DFT-PBEsol run on (101)-twinned MnP-type NiSi with Ni replaced by Cl at the twin boundary, solute coverage of 0.99 nm⁻² (remark: not checked against measurements; a lower structure may exist) finished: segregation energy at the most favorable site relative to the corresponding bulk NiSi site, negative if segregating = -2.53 eV